{"compound": "NiCu3Al3", "space_group": "R3m", "method": "SevenNet-0 (machine-learned potential)", "remark": "without LO-TO splitting", "top zone-centre optical mode [cm-1]": 360}
{"compound": "Ru3TaB", "space_group": "Pm-3m", "system": "Ta_Ru^{0} defect, pure-element reservoirs, 35-atom supercell", "method": "HSE", "remark": "doubtful: it includes the strain energy of another functional's geometry", "energy of formation [eV]": 1.72}
{"compound": "In3Ti9O2", "space_group": "P-3m1", "system": "Zr_Ti defect (13-fold site), 1 of 18 replaced", "method": "r2SCAN+SOC", "substitution energy E_sub [eV]": 0.10}
{"compound": "In3AuNi2Y3", "space_group": "P-62m", "system": "(10-10)-oriented surface, 6.5 Å thick film", "method": "HSE", "electron work function [eV]": 3.33}
{"compound": "CaCu2Sb2O4Se2", "space_group": "I4/mmm", "system": "neutral Se interstitial, 44-atom cell", "method": "r2SCAN+D3(BJ)", "N(E) within ~0.4 eV of EF [states/eV per atom]": 0.267}
{"compound": "InZnNi4Hf2", "space_group": "P-3m1", "system": "(10-10)-oriented surface, 7.2 Å thick film", "method": "GGA-PBEsol", "surface energy [J/m2]": 2.36}
{"compound": "Sb3AsS6", "system": "2D sheet", "method": "GGA-PBEsol", "a [Å]": 3.739, "length of lattice vector b [Å]": 9.957, "thickness d from the bottommost to the topmost atom [Å]": 5.298}
{"compound": "MgCaSb", "space_group": "I4/mmm", "system": "Sc_Ca defect, 1 of 18 replaced", "method": "HSE12s", "N(E) within ~0.4 eV of EF [states/eV per atom]": 0.170}
{"compound": "TiMo2Ge6", "space_group": "C222", "system": "As substituting for Ge (next to 5 Ge, 2 Mo and 3 Ti), 1 in 24", "method": "vdW-DF2", "N(E) within ~0.4 eV of EF [states/eV per atom]": 0.434}
{"compound": "CuBa2O4", "space_group": "I4/mmm", "method": "mBEEF", "N(E) within ~0.2 eV of EF [states/eV per atom]": 0.435}
{"compound": "Mn4YSi2", "space_group": "Cmmm", "system": "(110)-oriented surface, 14.7 Å thick film", "method": "HISS", "N(E) within ~0.2 eV of EF [states/eV per atom]": 0.315}
{"compound": "Al3Ta5", "space_group": "Fmmm", "method": "r²SCAN", "N(E) within ~0.4 eV of EF [states/eV per atom]": 0.468}
{"compound": "CdNaAs", "space_group": "Pnma", "system": "(001)-oriented surface, 8.0 Å thick film", "method": "GGA-PBEsol", "surface energy [J/m2]": 0.50}
{"compound": "Al4Ga3As6Sb", "space_group": "Imm2", "system": "Ga_Al^{0} defect (site 1 of 4), pure-element reservoirs, 28-atom supercell", "method": "HSE", "remark": "doubtful: it includes the strain energy of another functional's geometry", "energy of formation [eV]": 0.34}
{"compound": "FeSeO4", "space_group": "Pmn21", "method": "HSE12s", "remark": "not the ground state", "net magnetic moment μ [μB per atom]": 0.67}
{"compound": "InNi6Sb", "space_group": "P-6m2", "system": "V_Ni^{0} defect (site 1 of 2), pure-element reservoirs, 24-atom supercell", "method": "HSE", "remark": "doubtful: it includes the strain energy of another functional's geometry", "energy of formation [eV]": 0.78}